DFT (LDA) run on AlSiS (R-3m), -0.75% biaxial strain in the (0001) plane finished: calculated E_gap = 0.62 eV
r²SCAN+D3(BJ)-ATM run on ZnAuLaAs2 (P3m1, trigonal) finished: calculated E_gap = 0.00 eV
hybrid DFT (HSE06) run on CdHfSc4 (P4/mmm, tetragonal) finished: calculated E_gap = 0.00 eV
hybrid DFT (HSE06) run on W5Ti (P-3m1, trigonal) finished: calculated E_gap = 0.00 eV
M05-2X run on Al2GaBP4 (R3m, rhombohedral), +1.2% biaxial strain in the (0001) plane finished: calculated E_gap = 3.92 eV
mBJ run on ordered Mg0.25Cd0.5Zn0.25O (R3m, rhombohedral), +1.8% shear strain between [0001] and [11-20] finished: calculated E_gap = 1.76 eV
hybrid DFT (HSE06) run on Tl2MgSe4 (P-42m, tetragonal) finished: calculated E_gap = 1.03 eV
DFT (r2SCAN) run on Au4PdCa (Amm2, orthorhombic) finished: calculated E_gap = 0.00 eV
hybrid DFT (HSE06) run on BiNi2In4Ag2Sb3 (C2, monoclinic) finished: calculated E_gap = 0.00 eV
PBEsol0 run on Ag2CdSiSe2Te2 (C2) finished: calculated E_gap = 1.91 eV
hybrid DFT (HSE06) run on WAl2O6 (P-31m, trigonal), -3.6% biaxial strain in the (0001) plane, other dimensions held finished: calculated E_gap = 4.19 eV
hybrid DFT (HSE06) run on Mo4TaTi (Cmmm, orthorhombic) finished: calculated E_gap = 0.00 eV